Simulation summary

HSE06 hybrid DFT predicts that Li₄SrP₂ (lithium strontium phosphide) (R3̄m) has a lattice thermal conductivity along the a axis at 300 K from the Boltzmann transport equation with HSE06 of 4.34 W m-1 K-1, a bb component of the lattice thermal conductivity tensor at 300 K (BTE with HSE06 force constants) of 4.34 W m-1 K-1, a lattice thermal conductivity along the c axis at 300 K (BTE, HSE06) of 2.96 W m-1 K-1, a phonon mean free path at 50% cumulative lattice thermal conductivity at 300 K (BTE, HSE06) of 23.6 nm, an average lattice thermal conductivity without isotope scattering at 300 K from the Boltzmann transport equation using HSE06 of 3.94 W m-1 K-1 and a 4ph share of the total scattering rate of heat-carrying phonons at 300 K (HSE06 phonon BTE) of 6.5 %.
HSE06 hybrid DFT predicts that CdZrN₂ (cadmium zirconium nitride) (P3m1) has a lattice thermal conductivity along the a axis at 300 K from the Boltzmann transport equation with HSE06 of 8.79 W m-1 K-1, a bb component of the lattice thermal conductivity tensor at 300 K (BTE with HSE06 force constants) of 8.79 W m-1 K-1, a lattice thermal conductivity along the c axis at 300 K (BTE, HSE06) of 6.09 W m-1 K-1, a phonon mean free path at 50% cumulative lattice thermal conductivity at 300 K (BTE, HSE06) of 18.8 nm, an average lattice thermal conductivity without isotope scattering at 300 K from the Boltzmann transport equation using HSE06 of 8.03 W m-1 K-1 and a 4ph share of the total scattering rate of heat-carrying phonons at 300 K (HSE06 phonon BTE) of 8.2 %.
HSE06 hybrid DFT predicts that Ca₂K₂Si₂O₇ (P3̄1m) has a lattice thermal conductivity along the a axis at 300 K from the Boltzmann transport equation with HSE06 of 2.48 W m-1 K-1, a bb component of the lattice thermal conductivity tensor at 300 K (BTE with HSE06 force constants) of 2.48 W m-1 K-1, a lattice thermal conductivity along the c axis at 300 K (BTE, HSE06) of 3.48 W m-1 K-1, a phonon mean free path at 50% cumulative lattice thermal conductivity at 300 K (BTE, HSE06) of 6.4 nm, an average lattice thermal conductivity without isotope scattering at 300 K from the Boltzmann transport equation using HSE06 of 2.84 W m-1 K-1 and a 4ph share of the total scattering rate of heat-carrying phonons at 300 K (HSE06 phonon BTE) of 19.0 %.
HSE06 hybrid DFT gives K₂HgO₂ (potassium mercury oxide) (I4/mmm) a lattice thermal conductivity along the a axis at 300 K from the Boltzmann transport equation with HSE06 of 2.06 W m-1 K-1, a bb component of the lattice thermal conductivity tensor at 300 K (BTE with HSE06 force constants) of 2.06 W m-1 K-1, a lattice thermal conductivity along the c axis at 300 K (BTE, HSE06) of 3.17 W m-1 K-1, a phonon mean free path at 50% cumulative lattice thermal conductivity at 300 K (BTE, HSE06) of 26.3 nm, an average lattice thermal conductivity without isotope scattering at 300 K from the Boltzmann transport equation using HSE06 of 2.44 W m-1 K-1 and a 4ph share of the total scattering rate of heat-carrying phonons at 300 K (HSE06 phonon BTE) of 17.5 %.